DFT results

Calculations on Bi$_2$O$_2$S (bismuth oxysulfide) in P$\bar{3}$m1, #164 with HSE06 yield a theoretical E$_g$ (direct) of 2.83 eV, a theoretical band gap in the presence of spin-orbit coupling of 1.83 eV and a theoretical minimum direct band gap with spin-orbit coupling of 1.92 eV.
Calculations on CsCrCl$_3$ (cesium chromium trichloride) in C2/c, #15 with HSE06 yield a theoretical E$_g$ (direct) of 3.32 eV.
Calculations on BaCa$_2$MoN$_4$ in Pmn2$_1$, #31 with HSE06 yield a theoretical E$_g$ (direct) of 3.53 eV and a theoretical band gap in the presence of spin-orbit coupling of 3.52 eV.
With HSE06, we obtain for Si$_2$As$_2$O$_7$ in P$\bar{1}$, #2 a theoretical E$_g$ (direct) of 6.02 eV and a theoretical band gap in the presence of spin-orbit coupling of 6.01 eV.
With GW (G0W0 from r2SCAN), we obtain for SbPO$_4$ (antimony phosphate) in P2$_1$/m, #11 a theoretical E$_g$ (direct) of 7.02 eV, a quasiparticle renormalization factor Z at the VBM of 0.81, a quasiparticle weight at the conduction band minimum of 0.84, a theoretical band gap in the presence of spin-orbit coupling of 6.59 eV and a theoretical minimum direct band gap with spin-orbit coupling of 6.96 eV.
Calculations on Sr$_2$Pb(OH)$_8$ in P2$_1$/c, #14 with HSE06 yield a theoretical E$_g$ (direct) of 4.21 eV, a theoretical band gap in the presence of spin-orbit coupling of 4.23 eV and a theoretical minimum direct band gap with spin-orbit coupling of 4.23 eV.
With r2SCAN+U, we obtain for Mn$_5$O$_8$ in C2/m, #12 a theoretical E$_g$ (direct) of 1.75 eV.
Calculations on Sr$_2$GaVO$_6$ in Fm$\bar{3}$m, #225 with HSE06 yield a theoretical E$_g$ (direct) of 2.90 eV and a theoretical band gap in the presence of spin-orbit coupling of 2.81 eV.
With r2SCAN+U+rVV10, we obtain for Cs$_2$CuHgBr$_6$ in I4/mmm, #139 a theoretical E$_g$ (direct) of 0.77 eV and a theoretical band gap in the presence of spin-orbit coupling of 0.69 eV.
Calculations on K$_3$OsO$_4$(OH)$_2$ in P2$_1$/m, #11 with r2SCAN yield a theoretical E$_g$ (direct) of 0.87 eV and a theoretical band gap in the presence of spin-orbit coupling of 0.80 eV.
With r2SCAN+rVV10, we obtain for ordered Sr$_{0.25}$Ca$_{0.75}$Br$_2$ in R$\bar{3}$m, #166 a theoretical E$_g$ (direct) of 4.90 eV.
Calculations on RbGaZrBr6 in P-31c with HSE06 yield a theoretical E$_g$ (direct) of 2.94 eV and a theoretical band gap in the presence of spin-orbit coupling of 2.84 eV.